Compound & Symmetry & System & Method & Remark & Result \\
\hline
CdAg2TiS4 & I-4, No. 82 & - & OFR2 & - & computed Eg 1.15 eV \\
ZnGa4P4S & R3m & +1.5% biaxial strain in the (11-20) plane & HSE06 & - & computed Eg^dir 2.330 eV \\
Hf2ZrVN4 & P-6m2 & on the lattice of Hf2ZrTiN4 & r2SCAN & - & ⟨dNN⟩ 2.224 angstrom; ⟨d⟩ from the V site to its 6 NNs 2.175 angstrom \\
Ca2Zn2SeS3 & C2 & - & PBEsol & - & formation energy per atom -1.31 eV atom⁻¹ \\
CdIn4P4Se & R3m, No. 160 & - & RS-DDH+SOC & - & computed Eg 1.04 eV \\
Ga5SbAs4 & I-4, No. 82 & - & HISS & - & conduction-band effective mass 0.07 m0 \\
Ba4Zn4SiGePb2 & Imm2, No. 44 & - & PBEsol & - & longitudinal wave velocity of the polycrystalline aggregate 3.449 km s⁻¹; polycrystalline shear wave velocity 2.014 km s⁻¹; Debye characteristic temperature from elastic data 216.1 K \\
Y3PBi2 & P-3m1, No. 164 & - & r²SCAN+SOC & - & formation energy per atom -1.34 eV atom⁻¹ \\
In4P3Sb & Pmm2, No. 25 & - & PET-OMat-S (machine-learned potential) & - & Hill-averaged shear modulus GH 27.26 GPa; Hill Young's modulus EH 69.22 GPa; Poisson's ratio from the Hill-averaged bulk and shear moduli 0.270; empirically estimated Vickers hardness 4.116 GPa; longitudinal wave velocity of the polycrystalline aggregate 4.213 km s⁻¹; polycrystalline shear wave velocity 2.366 km s⁻¹ \\
FeCuO & P4/nmm & - & PBEsol & not the ground state; doubtful & cell length a 2.705 angstrom; cell parameter along the c axis 8.396 angstrom; ⟨dNN⟩ 2.105 angstrom \\
SrPtAl3 & I4mm, No. 107 & - & PET-OMAD-S (machine-learned potential) & - & Hill-averaged shear modulus GH 32.45 GPa; Hill Young's modulus EH 84.83 GPa; C11 105.1 GPa; C12 42.90 GPa; C13 63.19 GPa; C33 120.5 GPa \\
RbFe2As2 & I4/mmm & - & r2SCAN & - & magnetic moment per atom 0.63 Bohr magnetons per atom \\